| Compound | Case | Theory | Remark | Energy of the 0/-1 transition level relative to the valence-band edge of Si0.25Ge0.75 [eV] |
|---|---|---|---|---|
| V_Ge near the interface of SiO2 on strain-relaxed Si0.25Ge0.75(001) | 9.0 Å into the Si0.25Ge0.75 from interface 2, at a site bonded to 3 Ge + 1 Si | HISS | one site in one model; a nearby site is lower; a lower state of another sort isn't counted; the same calculation in HSE06 missed its lab check | 0.31 |